Simulation summary

With r²SCAN, we obtain for SrLaAgGe (strontium lanthanum silver germanide) in F-43m, no. 216 a ΔE_f of -0.55 eV/atom. With r2SCAN+rVV10, we obtain for NaPb₂SbBr₈ in P2/m, no. 10 a ΔE_f of -1.00 eV/atom. Calculations on BaLaZrN3 in P21/m with r²SCAN yield a ΔE_f of -1.48 eV/atom. Calculations on C₁₆H₁₈BrNO₂ in P2₁, no. 4 with r2SCAN+rVV10 yield a ΔE_f of -0.18 eV/atom. Calculations on RbAu3Ga2 in Pnma with r²SCAN yield a ΔE_f of -0.36 eV/atom. Calculations on the Ti-Mo-Cr compound TiMo₂Cr in F-43m, no. 216 with r²SCAN yield a ΔE_f of 0.02 eV/atom. With r²SCAN, we obtain for Ag₂AuSb (silver gold antimonide) in I4/mmm, no. 139 a ΔE_f of 0.05 eV/atom. With r2SCAN+U, we obtain for MgCoO₃ (magnesium cobalt oxide) in Pnma, no. 62 a ΔE_f of -1.69 eV/atom. Calculations on the Ca-Ag-Au compound Ca₃AgAu₂ in P4/mmm, no. 123 with r²SCAN yield a ΔE_f of -0.64 eV/atom. Calculations on the Nb-Cu compound Nb₂Cu in Fmmm, no. 69 with r²SCAN yield a ΔE_f of 0.03 eV/atom. Calculations on MgV₂O₂F₆ in P1, no. 1 with r2SCAN+U yield a ΔE_f of -3.04 eV/atom. Calculations on the V-Ru-Ir compound V₅Ru₄Ir in P4/mmm, no. 123 with r²SCAN yield a ΔE_f of -0.31 eV/atom.